Computed values

Formula	Space group	System	Theory	Density of states within about 0.4 eV of the Fermi level [states/eV per atom]	Spin polarisation near the Fermi level [%]	Net spin moment of the cell [μB]	Largest spin moment on one atom [μB]
MnCoNi₆	#12	neutral interstitial oxygen atom, 32-atom cell	r²SCAN	0.872	-63.89	39.12	3.571